DFT results

Formula & Space group & Theory & Remark & Result \\
\hline
Ta$_2$Zn$_4$O$_9$ & P-3c1 & HSE06 hybrid DFT & - & energy of formation -2.2 eV/atom \\
MgBi$_2$O$_4$ & P4$_2$/mbc & r2SCAN meta-GGA & without LO-TO splitting & top optical phonon 703 cm-1 \\